Simulation summary

Formula  System  Theory  Remark  Result
cleavage of CH$_{3}$N* into CH$_{2}$N* + H* on a D0₂₃ ZrAl$_{3}$(110) slab terminated by Al  -  harmonic transition-state theory on RPBE//rev-vdW-DF2  -  log₁₀ of the forward rate constant k$_{f}$ (s⁻¹) at 200 °C 1.7; log₁₀ of the forward rate constant k$_{f}$ (s⁻¹) at 300 °C 3.7; log₁₀ of the forward rate constant k$_{f}$ (s⁻¹) at 400 °C 5.1; log10 of the backward rate constant in site⁻¹ s⁻¹ at 300 °C and unit coverages 5.6
surface dissociation step Hf(NH$_{2}$)F$_{4}$* + * → Hf(NH$_{2}$)F$_{3}$* + F* on Hf/N-terminated HfN(100)  -  harmonic transition-state theory on RPBE//rev-vdW-DF2  -  log₁₀ of the forward rate constant k$_{f}$ (s⁻¹) at 200 °C -1.5; log₁₀ of the forward rate constant k$_{f}$ (s⁻¹) at 300 °C 1.0; log₁₀ of the forward rate constant k$_{f}$ (s⁻¹) at 400 °C 2.7; log10 of the backward rate constant in site⁻¹ s⁻¹ at 300 °C and unit coverages 5.7
the reaction AlHCl* → AlCl* + H* on Al/Cu-terminated θ-CuAl2(101)  -  harmonic transition-state theory on rev-vdW-DF2  this method missed its lab check on barriers  log₁₀ of the forward rate constant k$_{f}$ (s⁻¹) at 200 °C 10.1; log₁₀ of the forward rate constant k$_{f}$ (s⁻¹) at 300 °C 10.6; log₁₀ of the forward rate constant k$_{f}$ (s⁻¹) at 400 °C 11.0; log10 of the backward rate constant in site⁻¹ s⁻¹ at 300 °C and unit coverages 9.1
reaction SiH$_{2}$CH$_{3}$* → SiHCH$_{3}$* + H* on Si-terminated ZrSi$_{2}$(021) (axes c < a < b)  -  harmonic transition-state theory on rev-vdW-DF2  this method missed its lab check on barriers  log₁₀ of the forward rate constant k$_{f}$ (s⁻¹) at 200 °C 8.9; log₁₀ of the forward rate constant k$_{f}$ (s⁻¹) at 300 °C 9.7; log₁₀ of the forward rate constant k$_{f}$ (s⁻¹) at 400 °C 10.2; log10 of the backward rate constant in site⁻¹ s⁻¹ at 300 °C and unit coverages 7.0
the reaction CH2CHC* + O* → CHCHC* + OH* on Pt(111)  -  harmonic transition-state theory on optB88-vdW//rev-vdW-DF2  the same calculation in rev-vdW-DF2 missed its lab check on barriers  common logarithm of the rate constant of the forward reaction in s⁻¹ per site, at 200 °C and unit coverages -0.8; common logarithm of the rate constant of the forward reaction in s⁻¹ per site, at 300 °C and unit coverages 1.6; common logarithm of the rate constant of the forward reaction in s⁻¹ per site, at 400 °C and unit coverages 3.3; log10 of the backward rate constant in site⁻¹ s⁻¹ at 300 °C and unit coverages 5.1
Al(CH3CH(CH2)CH3)3F* + RuF4* → Al(CH3CH(CH2)CH3)2F* + Ru(CH3CH(CH2)CH3)F4* on the Al/Ru-terminated RuAl(110) surface  -  harmonic transition-state theory on r2SCAN+rVV10//rev-vdW-DF2  the same calculation in rev-vdW-DF2 missed its lab check on barriers; the energy of spin polarization is rev-vdW-DF2's; the barrier may be too low, as DFT didn't follow the whole path; the slab's lower magnetic state isn't used  common logarithm of the rate constant of the forward reaction in s⁻¹ per site, at 200 °C and unit coverages 4.2; common logarithm of the rate constant of the forward reaction in s⁻¹ per site, at 300 °C and unit coverages 5.8; common logarithm of the rate constant of the forward reaction in s⁻¹ per site, at 400 °C and unit coverages 7.0
elementary step IrO(CHD)* → IrO* + CHD* over Ir(100)  chd: 1,3-cyclohexadiene  harmonic transition-state theory on RPBE//rev-vdW-DF2  the barrier may be far too high, as the path may not begin at the reactant's lowest pose; DFT didn't follow the whole path; the saddle is mainly another motion than the bond's breaking  log₁₀ of the forward rate constant k$_{f}$ (s⁻¹) at 200 °C -5.5; log₁₀ of the forward rate constant k$_{f}$ (s⁻¹) at 300 °C -2.4; log₁₀ of the forward rate constant k$_{f}$ (s⁻¹) at 400 °C -0.1; log10 of the backward rate constant in site⁻¹ s⁻¹ at 300 °C and unit coverages -14.0
dissociation of adsorbed CH$_{3}$N into adsorbed CH$_{3}$ and N on Mo/Si-terminated tetragonal MoSi$_{2}$(110)  -  harmonic transition-state theory on r2SCAN+rVV10//rev-vdW-DF2  the same calculation in rev-vdW-DF2 missed its lab check on barriers  log₁₀ of the forward rate constant k$_{f}$ (s⁻¹) at 200 °C -3.6; log₁₀ of the forward rate constant k$_{f}$ (s⁻¹) at 300 °C -0.7; log₁₀ of the forward rate constant k$_{f}$ (s⁻¹) at 400 °C 1.3; log10 of the backward rate constant in site⁻¹ s⁻¹ at 300 °C and unit coverages -1.8
Co(CO)$_{3}$(NO)* dissociation to Co(CO)$_{2}$(NO)* and CO* on the Si-terminated CoSi$_{2}$(111) surface at a precoverage of 8.1 H nm⁻²  1.12 nm² cell  harmonic transition-state theory on rev-vdW-DF2  this method missed its lab check on clean surfaces' barriers; the layer rearranges into a lower form than its reference; counts from the reactant's rearranged layer; the top may be too high, as its layer is in a higher form than the reactant's; may be too fast, as any rise to the separated fragments isn't counted  log₁₀ of the forward rate constant k$_{f}$ (s⁻¹) at 200 °C 5.6; log₁₀ of the forward rate constant k$_{f}$ (s⁻¹) at 300 °C 6.7; log₁₀ of the forward rate constant k$_{f}$ (s⁻¹) at 400 °C 7.4
Al(CH$_{3}$)I$_{2}$* → Al(CH$_{3}$)I* + I* on Al/Cu-terminated η2-CuAl(001) (axes b < c < a)  -  harmonic transition-state theory on r2SCAN+rVV10//rev-vdW-DF2  the same calculation in rev-vdW-DF2 missed its lab check on barriers; the saddle has no imaginary mode on a rigid slab  log₁₀ of the forward rate constant k$_{f}$ (s⁻¹) at 200 °C 7.8; log₁₀ of the forward rate constant k$_{f}$ (s⁻¹) at 300 °C 8.7; log₁₀ of the forward rate constant k$_{f}$ (s⁻¹) at 400 °C 9.3; log10 of the backward rate constant in site⁻¹ s⁻¹ at 300 °C and unit coverages 10.2; log10 of the reactive sticking coefficient at 300 °C 0.0
the reaction Rh(CH2CHCH2)3* → Rh(CH2CHCH2)2(CH2CHCH)* + H* on Rh(111) precovered with 10.2 O per nm²  1.57 nm² cell  harmonic transition-state theory on r2SCAN+rVV10//rev-vdW-DF2  the same calculation in rev-vdW-DF2 missed its lab check on clean surfaces' barriers; an adsorbed state may be short-lived; the slab's lower magnetic state isn't used; may be too fast, as any rise to the separated fragments isn't counted  log₁₀ of the forward rate constant k$_{f}$ (s⁻¹) at 200 °C 6.8; log₁₀ of the forward rate constant k$_{f}$ (s⁻¹) at 300 °C 7.8; log₁₀ of the forward rate constant k$_{f}$ (s⁻¹) at 400 °C 8.6
the reaction CH2CCHC(CH2)OH* → CH2CCHC(CH2)O* + H* on Ni/Si-terminated NiSi(010) (axes b < a < c)  -  harmonic transition-state theory on rev-vdW-DF2  this method missed its lab check on barriers  log₁₀ of the forward rate constant k$_{f}$ (s⁻¹) at 200 °C 8.2; log₁₀ of the forward rate constant k$_{f}$ (s⁻¹) at 300 °C 8.9; log₁₀ of the forward rate constant k$_{f}$ (s⁻¹) at 400 °C 9.5; log10 of the backward rate constant in site⁻¹ s⁻¹ at 300 °C and unit coverages 1.6; log10 of the reactive sticking coefficient at 300 °C 0.0
reaction Co(tmeda)Cl2* → CoCl2* + tmeda* on Co/Si-terminated CoSi(100) precovered with 10.2 H per nm²  1.56 nm² cell, tmeda: tetramethylethylenediamine  harmonic transition-state theory on RPBE//rev-vdW-DF2  the barrier may be too high, as the path starts above the reactants' lowest state; only an estimate, as no saddle converged; may be too fast, as any rise to the separated fragments isn't counted; the reactant is unbound in this method, so this means little  log₁₀ of the forward rate constant k$_{f}$ (s⁻¹) at 200 °C 13.0; log₁₀ of the forward rate constant k$_{f}$ (s⁻¹) at 300 °C 13.1; log₁₀ of the forward rate constant k$_{f}$ (s⁻¹) at 400 °C 13.1
reaction AlCpCl* → AlCl* + (Cp)* on Al/Co-terminated CoAl(110)  -  harmonic transition-state theory on optB88-vdW//rev-vdW-DF2  the same calculation in rev-vdW-DF2 missed its lab check on barriers; an adsorbate's ring lies on the surface, and has nearly left its metal  log₁₀ of the forward rate constant k$_{f}$ (s⁻¹) at 200 °C 9.4; log₁₀ of the forward rate constant k$_{f}$ (s⁻¹) at 300 °C 10.1; log₁₀ of the forward rate constant k$_{f}$ (s⁻¹) at 400 °C 10.6
reaction Mo(CH2CHCH2)Cp(CO)2* + H* → Mo(CH2CHCH2)(CO)2* + CpH* on Mo(110) precovered with 11.4 H per nm²  1.75 nm² cell  harmonic transition-state theory on r2SCAN+rVV10//rev-vdW-DF2  the same calculation in rev-vdW-DF2 missed its lab check on clean surfaces' barriers; an adsorbed state may be short-lived; the barrier may be too high, as the path starts above the reactants' lowest state; only an estimate, as no saddle converged; may be too fast, as any rise to the separated fragments isn't counted  common logarithm of the rate constant of the forward reaction in s⁻¹ per site, at 200 °C and unit coverages -20.2; common logarithm of the rate constant of the forward reaction in s⁻¹ per site, at 300 °C and unit coverages -14.1; common logarithm of the rate constant of the forward reaction in s⁻¹ per site, at 400 °C and unit coverages -9.8
CH$_{3}$CH(CH$_{3}$)OH(ads) → CH$_{3}$CH(CH$_{2}$)OH(ads) + H(ads) on Ru(0001) at a C$_{2}$H$_{5}$ precoverage of 4.9 nm⁻²  1.02 nm² cell  harmonic transition-state theory on r2SCAN+rVV10//rev-vdW-DF2  the same calculation in rev-vdW-DF2 missed its lab check on clean surfaces' barriers; the layer has a lower arrangement that the search missed; the search may have missed a lower arrangement of the layer; may be too fast, as any rise to the separated fragments isn't counted  log₁₀ of the forward rate constant k$_{f}$ (s⁻¹) at 200 °C 4.5; log₁₀ of the forward rate constant k$_{f}$ (s⁻¹) at 300 °C 5.8; log₁₀ of the forward rate constant k$_{f}$ (s⁻¹) at 400 °C 6.8
the reaction AlH(CH3)2* → AlH(CH3)* + CH3* on Al/Ir-terminated IrAl(110) precovered with 7.8 Cl per nm²  1.02 nm² cell  harmonic transition-state theory on rev-vdW-DF2  this method missed its lab check on clean surfaces' barriers; an adsorbed state may be short-lived; it may split as it lands; the saddle has no imaginary mode on a rigid slab; the surface itself rearranges; the layer rearranges into a higher form than its reference, and a lower one may exist; the barrier may be too low, as DFT didn't follow the whole path  log₁₀ of the forward rate constant k$_{f}$ (s⁻¹) at 200 °C 4.8; log₁₀ of the forward rate constant k$_{f}$ (s⁻¹) at 300 °C 6.0; log₁₀ of the forward rate constant k$_{f}$ (s⁻¹) at 400 °C 6.9